Calculated properties

O-vacancy defect near the interface of an amorphous La2O3 film on amorphous SiO2, distance to interface 1 = 4.9 Å, in a-La2O3, La coordination number 4; HSE06 hybrid DFT (remark: one site in one model; the glass itself may hold the carrier; includes a wider rearrangement of the stack; the carrier is trapped on other atoms nearby; not converged with the cell's size; this method missed its lab check); (-1/-2) charge transition level above the VBM of amorphous SiO2: 6.62 eV; E_CBM(a-SiO2) − ε(-1/-2): 0.86 eV
interstitial O near the polar-face SiO2/4H-SiC interfaces, model 3, depth 5.6 Å into 4H-SiC measured from interface 1, the (0001) Si face of 4H-SiC facing SiO2, 1 C and 2 Si bonding partners at charge +2, 4 Si at charge -2; HSE06 hybrid DFT (remark: one site in one model; its depth differs with its charge; this method missed its lab check); (0/-2) charge transition level above the VBM of amorphous SiO2: 5.12 eV; E_CBM(a-SiO2) − ε(0/-2): 2.35 eV
C replacing Hf near the interface of an amorphous HfO2 layer on amorphous SiO2, distance to interface 2 = 0.1 Å, in a-SiO2, O coordination number 7; HSE06 hybrid DFT (remark: one site in one model; a metastable level; includes a wider rearrangement of the stack; not converged with the cell's size; this method missed its lab check); (-3/-4) charge transition level above the VBM of amorphous SiO2: 4.68 eV; E_CBM(a-SiO2) − ε(-3/-4): 2.80 eV